Simulation summary

## BaMn(CO₃)F₂ (space group P6₃/m, hexagonal)
r2SCAN+U results
mean force-constant self-term for Ba: 76 N/m
mean force-constant self-term for Mn: 166 N/m
mean force-constant self-term for C: 921 N/m
mean force-constant self-term for O: 397 N/m
mean force-constant self-term for F: 69 N/m